{"compound": "SrCr2Sb2", "space_group": "P-3m1, No. 164", "method": "DFT-HSE06", "lowest zone-centre optic mode frequency (negative when imaginary) [cm-1]": 68.45}
{"compound": "MgCd2ZnSO3", "space_group": "Pm, No. 6", "system": "uniaxial [010] strain of -0.8%", "method": "SevenNet-0 (machine-learned potential)", "lowest zone-centre optic mode frequency (negative when imaginary) [cm-1]": 57.13}
{"compound": "HfZrSi", "space_group": "Ima2, No. 46", "method": "DFT-HSE06", "lowest zone-centre optic mode frequency (negative when imaginary) [cm-1]": 106.3}
{"compound": "LaAlWO6", "space_group": "P312, No. 149", "method": "DFT-r2SCAN", "lowest zone-centre optic mode frequency (negative when imaginary) [cm-1]": 102.0, "average high-frequency dielectric constant": 4.142, "zero-frequency electronic refractive index (directional average)": 2.035}